Calculated properties

According to r2SCAN+SOC, hexagonal B$_{2}$BaRh$_{3}$ (P6/mmm, hexagonal) (biaxially strained by +2% in the (0001) plane) has an electronic density of states near the Fermi level (within about 0.2 eV) of 0.276 states/eV per atom, a strain energy of 13.37 meV/atom and a direction-averaged in-plane stress σ$_{ip}$ (positive for tension) of 7.378 GPa.
According to r2SCAN, tetragonal ordered Ge$_{0.125}$Si$_{0.875}$ (I-42m, tetragonal) has a volume per atom of 20.4 Å³ per atom.
At the PBEsol level, Ni3Si (Pm-3m) (+6.75% shear strain between [110] and [001]) shows a lowest Γ-point phonon frequency excluding acoustic modes (imaginary reported as negative) of 190.0 cm-1.
At the r2SCAN level, orthorhombic C$_{3}$TaTiV (Imm2, orthorhombic) shows an electronic density of states near the Fermi level (within about 0.2 eV) of 0.374 states/eV per atom, a polarization-averaged intraband plasma energy of 5.367 eV and a ⟨ρλ⟩ (orientational average) of 9.808 10⁻¹⁶ Ω m².
According to rVV10, rhombohedral ordered AsSbS$_{1.5}$Se$_{1.5}$ (R3m, rhombohedral) has a m$_{h}$* (harmonic average over directions) of 0.284 m0.
According to MACE-MPA-0+D3(BJ) (machine-learned potential), orthorhombic InLiMgO$_{3}$ (Imm2, orthorhombic) has an incompressibility of 132 GPa.
According to r2SCAN, CuAgHgSnSe2Te2 (C2) (+0.8% biaxial strain in the (010) plane) has a volume per atom of 29.3 Å³ per atom.
According to PBEsol, orthorhombic Cs$_{4}$PbSb$_{4}$Sn (I222, orthorhombic) (remark: doubtful: the gap is so narrow that the bands may be inverted) has an electron effective mass m* of 2.00 m0.